DFT results

## the aqueous cleavage of the Si-N bond of SiF2-NH in the ring SiF2NH(SiH2NH)3 (a cluster model of silicon nitride) by F⁻, 3 further explicit waters, etchant at 1 mol/L, associative path
ωB97M-V/SMD//B3LYP-D4 results
remark: this method missed its lab check
ΔEel(TS3, Si–F formation) vs. separated reactants: -28.4 kJ/mol
electronic energy ΔE of the fourth reaction intermediate (adduct) referenced to infinitely separated reactants: -83.8 kJ/mol
E_elec rel. to isolated reactants (TS4, Si-N breaking): -58.2 kJ/mol
electronic energy of the exit-channel complex relative to the separated-reactant asymptote: -114.0 kJ/mol

## attack of the HO2⁻ anion on the Si-N bond of the silicon nitride model cluster Si(NH2)F2-N(SiH3)2 in aqueous solution, cleaving it with the O-O bond of the anion preserved, 3 extra explicit H2O, [etchant] = 1 M, associative pathway
ωB97M-V/SMD//B3LYP-D4 results
remark: this method missed its lab check; the vibrations don't confirm a saddle
ΔEel(TS3, Si–O formation) vs. separated reactants: -71.1 kJ/mol